Computed values

FeCoNi6 (P4/mmm, no. 123); r2SCAN meta-GGA; net magnetic moment μ: 1.2 μ_B/atom
MgInSnAs (P4mm, no. 99); RPA@r2SCAN (remark: doubtful: it includes the strain energy of another functional's geometry); formation enthalpy: -0.1 eV per atom
ordered Hf0.5Ti0.5NiSi (Amm2, no. 38), -1.5% biaxial strain in the (001) plane; r2SCAN meta-GGA; atomic volume: 14 Å3/atom
Ti4NbMoNi2 (P4/mmm); r2SCAN meta-GGA; bulk modulus B: 160 GPa
Ni (I4/mmm, no. 139); DFT (PBEsol); near-Fermi-level density of states (DOS, window half-width ≈ 0.2 eV): 1.413 states/eV per atom; average band velocity magnitude at EF: 3.175 10⁵ m/s; electron spin polarization in an energy window around EF: -65.89 %; largest atomic spin magnetic moment: 0.616 μ_B [expt.: Ni (fcc, Fm-3m): ordered moment = 0.6 μB (for Ni, 0 K, neutron diffraction)]
WV2Se4Te2 (P3m1, no. 156), no spin; r2SCAN+D3(BJ); near-Fermi-level density of states (DOS, window half-width ≈ 0.2 eV): 0.944 states/eV per atom
CoNiAgCu (Pmm2, no. 25), +0.5% uniaxial strain along [001]; DFT-LDA; net magnetic moment μ: 0.5 μ_B/atom
ordered Cd0.5Zn0.5Se0.875Te0.125 (P3m1, no. 156); MACE-MPA-0+D3(BJ) (machine-learned potential); bulk modulus B: 51 GPa
Ca3SeO6 (R-3, no. 148); WC; stiffness matrix element C13: 54.71 GPa; stiffness matrix element C33: 200.1 GPa; stiffness matrix element C44: 43.73 GPa; Poisson's ratio (Voigt–Reuss–Hill average): 0.298; polycrystalline longitudinal elastic wave velocity vl: 6.814 km s⁻¹; polycrystalline shear wave velocity: 3.653 km s⁻¹
VPt2S6 (P-3m1, no. 164); HSE12s; largest atomic spin magnetic moment: 1.300 μ_B
In2CoNiSn2 (R3m, no. 160), -0.8% biaxial strain in the (11-20) plane; r2SCAN meta-GGA; (11-20) out-of-plane strain: 0.716 %
Co2PdSiO4 (Fmm2, no. 42); HSE06 hybrid DFT; density: 5.515 g cm⁻³; average nearest-neighbor distance: 1.795 angstrom; unit-cell parameter a: 6.600 angstrom; cell parameter along the b axis: 6.742 angstrom; lattice constant c: 8.563 angstrom; mean Pd-site bond distance (CN = 2): 2.114 angstrom
Mg14Si5O24 (Pbam), +1% biaxial strain in the (001) plane; DFT (PBEsol); wavenumber of the lowest-lying optical phonon at the Brillouin zone centre (negative if imaginary): 106.6 cm-1
Mg2HfPb (P4/mmm, no. 123); MS2; near-Fermi-level density of states (DOS, window half-width ≈ 0.2 eV): 0.452 states/eV per atom; average band velocity magnitude at EF: 6.025 10⁵ m/s
CrCoGe (P-62m, no. 189); DFT (PBEsol); net magnetic moment μ: 0.8 μ_B/atom
Ta5Cr3 (P4/mmm); PET-OMat-S (machine-learned potential); stiffness matrix element C44: 42.82 GPa; Poisson's ratio (Voigt–Reuss–Hill average): 0.371; polycrystalline longitudinal elastic wave velocity vl: 4.502 km s⁻¹; polycrystalline shear wave velocity: 2.035 km s⁻¹; Debye temperature (elastic): 272.8 K
FePt3Cd2 (P4/mmm, no. 123); DFT (PBEsol); near-Fermi-level density of states (DOS, window half-width ≈ 0.2 eV): 0.543 states/eV per atom; electron spin polarization in an energy window around EF: -44.85 %; Voigt–Reuss–Hill shear modulus: 63.58 GPa; E_VRH: 170.9 GPa; stiffness matrix element C11: 272.9 GPa; stiffness matrix element C12: 110.7 GPa
SrS (Pm-3m), at 4.5 GPa; AM05; theoretical E_gap: 1.4 eV [expt.: SrS (face-centred cubic, Fm-3m) at ambient pressure: band gap = 4.3 eV]
Mg2ZrPbO6 (R3), +3% biaxial strain in the (0001) plane, other dimensions held; DFT (PBEsol); energy difference ΔE with respect to the unstrained lattice: 22.15 meV per atom; average in-plane stress (tensile positive): 9.849 GPa
CsHgZn3As3 (Pmm2, no. 25); r2SCAN meta-GGA; theoretical E_gap: 0.0 eV
CdIn7 (Fm-3m); TPSS; atomic volume: 26 Å3/atom
C4H12Cl2CoN20 (P4nc, no. 104), at 16 GPa; HSE06 hybrid DFT; largest atomic spin magnetic moment: 0.872 μ_B
BiTl2FeO6 (R3, no. 146); GW (G0W0 from HSE06) (remark: not the ground state); theoretical E_gap: 1.8 eV
LiH3N3C3Se3Cl (R3m, no. 160); MACE-MPA-0 (machine-learned potential) (remark: doubtful: it relaxed to a cell whose proportions differ from the given one's by over 8%); formation enthalpy: -0.2 eV per atom